First-principles data

| compound | case | functional | remark | infrared intensity per cell for polarization perpendicular to the surface [km/mol] |
|---|---|---|---|---|
| AlN(10-10), with one NH2 on each top Al and one H on each top N | band of the Al-N stretch of NH2 bonded to Al (2 modes per cell) at the reacting site after the step N-H* + Hf(NMe2)4 → N-Hf(NMe2)3* + HNMe2, 0.9 nm² cell | rev-vdW-DF2 | not checked against measurements; the product may have lower forms | 21 |